Calculated properties

## amorphous silicon magnesium oxide (Si0.56Mg0.44O1.56)
r2SCAN+rVV10 results
remark: a learned potential made the glass
material density: 2.722 g/cm^3
Young's modulus: 93.2 GPa
cation coordination number (mean): 4.34
average bond length: 1.820 angstrom
formation energy per atom: -2.98 eV/atom

## amorphous Al80Mg20 oxide
r2SCAN+rVV10 results
remark: a learned potential made the glass
material density: 3.063 g/cm^3
Young's modulus: 148 GPa
cation coordination number (mean): 4.55
average bond length: 1.847 angstrom
formation energy per atom: -3.17 eV/atom

## Ca-Ti-Zr-Ni metallic glass (21 at.% Ti, 18 at.% Zr and 7 at.% Ni, balance Ca)
r2SCAN results
remark: a learned potential made the glass
material density: 2.770 g/cm^3
⟨CN⟩: 12.0
average bond length: 3.471 angstrom
formation energy per atom: 0.157 eV/atom

## amorphous aluminum silicon zirconium oxide (Al0.67Si0.27Zr0.06O1.665)
r2SCAN+rVV10 results
remark: a learned potential made the glass
material density: 3.081 g/cm^3
Young's modulus: 128 GPa
cation coordination number (mean): 4.56
average bond length: 1.794 angstrom
formation energy per atom: -3.14 eV/atom

## a-Se-Si-Te (26 at.% Si and 12 at.% Te, balance Se)
r2SCAN+rVV10 results
remark: a learned potential made the glass
material density: 3.708 g/cm^3
Young's modulus: 12.8 GPa
⟨CN⟩: 2.54
average bond length: 2.348 angstrom
formation energy per atom: -0.291 eV/atom

## amorphous Zr53Ta40Lu7 oxide
r2SCAN+rVV10 results
remark: a learned potential made the glass
material density: 6.747 g/cm^3
Young's modulus: 109 GPa
cation coordination number (mean): 6.14
average bond length: 2.080 angstrom
formation energy per atom: -3.38 eV/atom

## a-S-Ge-Sb (25 at.% Ge and 20 at.% Sb, balance S)
r2SCAN+rVV10 results
remark: a learned potential made the glass
material density: 3.750 g/cm^3
Young's modulus: 24.1 GPa
⟨CN⟩: 2.71
average bond length: 2.392 angstrom
formation energy per atom: -0.200 eV/atom

## a-(Hf0.5Ti0.5)O2
r2SCAN+rVV10 results
remark: a learned potential made the glass
material density: 6.820 g/cm^3
Young's modulus: 127 GPa
cation coordination number (mean): 6.09
average bond length: 2.031 angstrom
formation energy per atom: -3.51 eV/atom

## amorphous tantalum aluminum barium yttrium oxide (Ta0.5Al0.2Ba0.18Y0.12O1.91)
r2SCAN+rVV10 results
remark: a learned potential made the glass
material density: 6.489 g/cm^3
Young's modulus: 85.8 GPa
cation coordination number (mean): 6.06
average bond length: 2.205 angstrom
formation energy per atom: -3.26 eV/atom

## a-IGTO (Sn:In:Ga = 48:30:22)
r2SCAN+rVV10 results
remark: a learned potential made the glass
material density: 6.385 g/cm^3
Young's modulus: 112 GPa
cation coordination number (mean): 5.52
average bond length: 2.062 angstrom
formation energy per atom: -1.80 eV/atom

## a-Ta-Zr-Bi-O (cation ratio Ta:Zr:Bi = 77:18:5)
r2SCAN+rVV10 results
remark: a learned potential made the glass
material density: 7.496 g/cm^3
Young's modulus: 104 GPa
cation coordination number (mean): 5.92
average bond length: 2.022 angstrom
formation energy per atom: -3.07 eV/atom

## amorphous Fe77Ta10B7Si6
r2SCAN results
remark: a learned potential made the glass
material density: 8.732 g/cm^3
⟨CN⟩: 12.4
average bond length: 2.580 angstrom
formation energy per atom: 0.0528 eV/atom